Calculated properties

When the reaction [C2H5S2]* + Ru(EtCp)2 → EtCp* + [C2H5S2]Ru(EtCp)* (Ru(EtCp)2 = bis(ethylcyclopentadienyl)ruthenium) at a full inhibitor layer of 1,2-ethanedithiol (bound by ethanedithiol → C2H5S2* + ½ H2; 3.4 per nm²), less one molecule per cell, on pristine TiN(100) (surface cell area 1.78 nm²) is calculated with rev-vdW-DF2//r²SCAN+rVV10 (remark: not checked against measurements; other bonds change too; the reference layer relaxed to a lower form), the E(adsorbed products) − E(separated reactants) is 0.34 eV.